1. β-Ga2O3, gallium-site copper: the study of a defect in HSE06 (with r2SCAN's lattice and size correction) acceptor transition level of the defect above the valence band maximum (HSE06) 2.05 eV, deepest defect transition level measured from the nearer of the VBM and CBM (HSE06) 2.05 eV
2. BiS3Sb (space group Pnma), sulfur-site fluorine: the study of a defect in HSE06 (with r2SCAN+rVV10's lattice and size correction) acceptor transition level of the defect above the valence band maximum (HSE06) 1.68 eV, deepest defect transition level measured from the nearer of the VBM and CBM (HSE06) 0.08 eV, F donor level below the conduction band minimum (HSE06) 0.08 eV